Calculated properties

Ag2GeSbS4 (Pmn2_1, No. 31), (110)-oriented surface, t_film = 10.3 Å by LDA (remark: doubtful: it includes the strain energy of another functional's geometry) -> surface energy γ 0.3 J m-2
Au2SeCl2 (P-1, No. 2), bismuth dopant on a selenium site (Bi_Se), with 16.7% bismuth by rVV10 -> calculated energy of the lowest unoccupied state relative to the highest occupied state 0.000 eV
ZrCo5 (F-43m), neutral Co-on-Zr antisite, 24-atom cell by r²SCAN -> mean outward relaxation of the nearest neighbours around the defect -0.086 Å, greatest distance moved by any host atom 0.149 Å
MoBr3 (Pmmn, No. 59), selenium dopant on a bromine site (Se_Br) (site 1 of 4), 1 in every 24 substituted by LDA -> total magnetization of the cell 1.001 μB, largest local magnetic moment (spin contribution) 1.673 μB
Ga2Ti3O (P4_132, No. 213), aluminum dopant on a gallium site (Al_Ga), 1 in every 8 substituted by MACE-MPA-0 (machine-learned potential) -> substitution energy 0.0 eV
RbSbF3Br (P-1, No. 2) by BLYP -> calculated largest spacing between adjacent energy levels near the Fermi level 3.857 eV, calculated energy of the lowest unoccupied state relative to the highest occupied state 3.857 eV
InCuPdRh (F-43m, No. 216), ruthenium dopant on a rhodium site (Ru_Rh), 1 in every 8 substituted by HSE06 -> N(E) within ~0.4 eV of EF 0.269 states/eV per atom
LaMg4Ca3 (P4/mmm, No. 123) by PBEsol -> atomic volume 30 Å³/atom
ScCoRhSn (Pmmm) by HSE06 -> N(E) within ~0.4 eV of EF 0.232 states/eV per atom, electron spin polarization in an energy window around EF 24.45 %, G_VRH 66.82 GPa, polycrystalline Young's modulus (Hill) 171.6 GPa, largest local magnetic moment (spin contribution) 1.659 μB, mixing energy relative to ScCo2Sn and ScRh2Sn in the P4/mmm structure -50.30 meV per atom
Ti3Nb2C5 (C2/m, No. 12) by r²SCAN+D3(BJ)-ATM -> N(E) within ~0.2 eV of EF 0.269 states/eV per atom
Ga2NiRh4Y (P4/mmm, No. 123) by PBEsol+DMFT -> maximum long-time d-shell magnetic moment in the paramagnetic phase 0.643 μB, largest instantaneous d-shell magnetic moment 1.191 μB
CaSr5 (P4/mmm, No. 123) by r²SCAN -> formation enthalpy 0.0 eV per atom
Nb2CN (P-6m2, No. 187), (11-20)-oriented surface, t_film = 6.0 Å by v2-sregTM -> workfunction 4.0 eV
Zr2TaTe6 (C2/m) by rVV10 -> N(E) within ~0.4 eV of EF 0.505 states/eV per atom
AlPt2Mg (I4/mmm, No. 139), (100)-oriented surface, t_film = 8.2 Å by vdW-DF-cx -> workfunction 4.3 eV
TaCrN (P31m), (10-10) surface, 4.4 Å film by r²SCAN+rVV10 -> total magnetic moment per atom 0.9 Bohr magnetons per atom